DFT results

- ordered Sn<sub>0.5</sub>Ge<sub>0.5</sub>O in #31: rev-vdW-DF2 ρ 5.111 g/cc, mean distance to the closest neighbouring atom 2.020 angstrom, lattice parameter along the a axis 3.237 angstrom, lattice parameter b 9.859 angstrom, lattice constant c 4.548 angstrom, average of the 3 shortest interatomic distances from the O site 2.057 angstrom
- BaSrNbTiO6 in Pmmm: DFT-r2SCAN ρ 5.919 g/cc, mean distance to the closest neighbouring atom 2.170 angstrom, lattice parameter along the a axis 4.022 angstrom, lattice parameter b 5.669 angstrom, lattice constant c 5.681 angstrom, average of the 6 shortest interatomic distances from the Nb site 2.010 angstrom
- YAgOTe in #156: DFT-PBE ρ 6.016 g/cc, mean distance to the closest neighbouring atom 2.408 angstrom, lattice parameter along the a axis 4.072 angstrom, lattice constant c 6.543 angstrom, Ag-site bond distance averaged over the first neighbor shell 2.301 angstrom
- zirconium carbide (ZrC) in #160: DFT-PBE ρ 5.236 g/cc, mean distance to the closest neighbouring atom 2.191 angstrom, lattice parameter along the a axis 3.662 angstrom, lattice constant c 93.05 angstrom, average of the 4 shortest interatomic distances from the Zr site 2.203 angstrom; vs lab value: ZrC (cubic, Fm-3m): density = 6.56 g/cm³ (theoretical density)